First-principles data

BiRu2O6 (space group P-31m) | r2SCAN meta-GGA | largest sphere-integrated spin magnetic moment 1.29 Bohr magnetons
V2Rh5Ge (space group Pbam) | r2SCAN meta-GGA | largest sphere-integrated spin magnetic moment 1.17 Bohr magnetons | relative energy of the lowest-lying non-altermagnetic spin structure (lowest altermagnet taken as zero) -56 meV per magnetic atom
Mg2ZnMnO4 (space group I-42m) | r²SCAN+U | largest sphere-integrated spin magnetic moment 4.03 Bohr magnetons
MnVS3 (space group P21/m) | r2SCAN meta-GGA | largest sphere-integrated spin magnetic moment 3.67 Bohr magnetons